- rock-salt SnTe (Fm$\bar{3}$m), hafnium atom occupying a tin lattice site (Hf$_\text{Sn}$), 1 in 16: r2SCAN+rVV10 substitution energy 0.4 eV
- Zn$_4$CdO$_5$ (I$\bar{4}$): PBEsol shear modulus (Hill average) 33.51 GPa, Young's modulus (Hill average) 92.89 GPa, elastic constant C11 170.6 GPa, elastic constant C12 110.9 GPa, elastic constant C13 125.3 GPa
- Ta$_3$AsP$_2$ (P$\bar{6}$m2): MACE-MPA-0 (machine-learned potential) elastic constant C44 148.9 GPa, Poisson's ratio (Hill average) 0.260, longitudinal speed of sound in a polycrystal 5.423 km/s, transverse speed of sound in a polycrystal 3.088 km/s, elastic Debye temperature 405.5 K
- Al$_2$Au$_3$ (R$\bar{3}$m), neutral gold vacancy (V$_\text{Au}$) (12-fold site), 35-atom cell: HSE06 density of states within about 0.4 eV of the Fermi level 0.271 states/eV per atom
- MnMg$_5$S$_6$ (C2/m), neutral fluorine in an interstitial position (F$_\text{i}$), 36-atom cell: PBEsol net spin moment of the cell 14 μB, largest spin moment on one atom 4.286 μB
- Ge$_6$SSe$_3$Te$_2$ (P1), bismuth atom occupying a tellurium lattice site (Bi$_\text{Te}$) (site 2 of 2), 1 in 8: PBEsol calculated gap between filled and empty levels 0.000 eV
- Cd2GeAs4 (Pnma), Ga substituting for Cd, 1 in 8: HSE06 calculated widest gap near the Fermi level 0.619 eV, calculated gap between filled and empty levels 0.000 eV
- MnMgP (100) surface (P4/nmm), 9.3 Å film: LDA calculated band gap 0.0 eV
- A15 SnV$_3$, titanium atom occupying a tin lattice site (Ti$_\text{Sn}$), 25% Ti: HSE06 density of states within about 0.4 eV of the Fermi level 0.895 states/eV per atom
- BiSF, oxygen atom occupying a sulfur lattice site (O$_\text{S}$) in a sheet, 8.33% O: HSE06 (remark: doubtful) electron affinity 4.9 eV
- δ-Ni$_2$Al$_3$ (P$\bar{3}$m1), copper atom occupying an aluminum lattice site (Cu$_\text{Al}$) (6-fold site), 1 in 18: r2SCAN+rVV10 (remark: doubtful) substitution energy 1.7 eV
- AlIn$_5$As$_4$Sb$_2$ (P1), neutral arsenic vacancy (V$_\text{As}$) (site 4 of 4), 24-atom cell, from the pure elements: LDA (remark: doubtful: it includes the strain energy of another functional's geometry) formation energy 2.8 eV
- VRh5 (Cmmm), (010) surface, 5.6 Å film: PBEsol work function 4.9 eV
- Zn$_3$NiZr$_2$ (10$\bar{1}$0) surface (P6$_3$/mmc), 8.8 Å film: PBEsol calculated band gap 0.0 eV
- Ti3Ir2In3 (P-62m), Mo substituting for Ti, 1 in 9: SOGGA density of states within about 0.4 eV of the Fermi level 0.544 states/eV per atom
- C$_4$N$_2$H$_{12}$Cl (P2$_1$/c): PBEsol formation energy -0.3 eV per atom
- rock-salt ScP, neutral scandium vacancy (V$_\text{Sc}$), 32-atom cell, P-rich: HSE06 (remark: doubtful: it includes the strain energy of another functional's geometry) formation energy 3.9 eV
- Zn$_2$Ge$_2$P$_3$As (C2): SevenNet-l3i5+D3(BJ) (machine-learned potential) volume 20 Å³ per atom
- Co3Al2Si (P4/mmm), Sn substituting for Al, 1 in 8: PBEsol substitution energy 1.9 eV
- PtSiSb (Pbca), neutral silicon vacancy (V$_\text{Si}$), 24-atom cell, from the pure elements: PBEsol formation energy 2.4 eV
- Nb$_4$Ba$_5$LiO$_{15}$ (R$\bar{3}$m), neutral oxygen vacancy (V$_\text{O}$) (site 2 of 3), 25-atom cell: HSE06 density of states within about 0.4 eV of the Fermi level 0.163 states/eV per atom
- rhombohedral CuLaO$_3$: r2SCAN reflectance at 589 nm 43.96 %, refractive index at 589 nm 1.226, extinction coefficient at 589 nm 1.948, refractive index at 193 nm 1.977, extinction coefficient at 193 nm 1.053
- wurtzite-derived Mg$_2$PN$_3$, antimony atom occupying a magnesium lattice site (Sb$_\text{Mg}$), 25% Sb: HSE06 (remark: doubtful) largest spin moment on one atom 0.180 μB
- Ga$_3$ZnLa, (100)-cut slab, about 9 Å thick, with In for the outermost Ga: AM05 work function 3.7 eV
- TaMnFeSn (F-43m), (110) surface, 10.7 Å film: PBEsol (remark: doubtful) work function 4.6 eV
- InAgScY (F$\bar{4}$3m), neutral indium antisite on the silver site (In$_\text{Ag}$), 32-atom cell: HSE06 density of states within about 0.4 eV of the Fermi level 0.544 states/eV per atom
- Co$_6$SiGe$_2$ (P$\bar{6}$2m), zinc atom occupying a germanium lattice site (Zn$_\text{Ge}$), 1 in 6: r2SCAN lattice constant a 6.630 Å, lattice constant c 2.679 Å, mean distance from the doped site to its 11 nearest neighbours 2.507 Å, change in volume per atom -0.246 %
- KO (110) surface (Cmce), 9.6 Å film: HISS (remark: doubtful: it includes the strain energy of another functional's geometry) surface energy 0.4 J/m²
- Cs2ScAgF6 (Fm-3m), (110) surface, 12.6 Å film: HSE06 calculated smallest direct gap 4.845 eV
- BaRh2Sb (R-3m), Pb substituting for Sb, 1 in 8: MACE-MPA-0 (machine-learned potential) substitution energy 1.4 eV
- Hg$_3$STe$_2$ (010) surface (Cmc2$_1$), 7.7 Å film: r2SCAN surface energy 0.1 J/m²
- CuCo$_6$Ti$_5$ (Immm): r2SCAN formation energy -0.2 eV per atom